We ran DFT-PBEsol on ZrSn2S5Se (space group P3m1) (remark: doubtful: it includes the strain energy of another functional's geometry) and found that its formation energy from the elements is -0.76 eV/atom.
When ordered InPSTe₂.₅Se₀.₅ (space group P1, No. 1) (+1% uniaxial deformation along [010]) is calculated with mTASK, the calculated band gap is 1.69 eV.